First-principles data

compound & system & method & remark & ΔE$_{seg}$ from a substitutional site in bulk NiAl (negative = attractive) [eV] \\
\hline
NiAl (CsCl prototype), Σ5 (310)[001] symmetric tilt GB, Ag on Ni site & substitutional at the most open Ni site, one solute per 0.78 nm² & r²SCAN & not checked against measurements & -0.82 \\
substitutional Mn on Al sites at the NiAl(110)/O-terminated α-quartz SiO$_{2}$(0001) coincidence interface & solute at an Al site, 0.9 Å from the interface plane, 1.74 nm² of interface per solute atom, matching 15:8 surface unit cells, rotated 30°, SiO$_{2}$ at 2.9% and 0.8% strain & r²SCAN & not checked against measurements; an idealized interface, with no sites tried inside the SiO2; the partner has distorted & -0.48 \\